Computed values

MS2 gives HfPtNi₂ (#123) (remark: doubtful: it includes the strain energy of another functional's geometry) a ΔEf of -0.70 eV atom⁻¹.
GGA-PBEsol gives CaGa₄O₇ (#15) a ΔEf of -2.14 eV atom⁻¹.
MACE-MPA-0+D3(BJ) (machine-learned potential) predicts that ScBi₃Se₄Te₂ (#8) has a ΔEf of -0.64 eV atom⁻¹.
r²SCAN predicts that TaTiC₂ (#59) has a ΔEf of -0.95 eV atom⁻¹.